Computed values

[r2SCAN+rVV10] amorphous Al2O3 with 7.2 OH per nm², reaction O-H* + MoF6 → O-MoF5* + HF at a full inhibitor layer of ethanol (bound by EtOH + OH* → C2H5O* + H2O; 5.4 per nm²), less one molecule per cell,, 1.11 nm² cell (remark: not checked against measurements; one patch of a glass that a learned potential made; the slab has a lower form): shift of the transition-state energy by the inhibitor, inhibited less uninhibited surface, each at its best site = 1.04 eV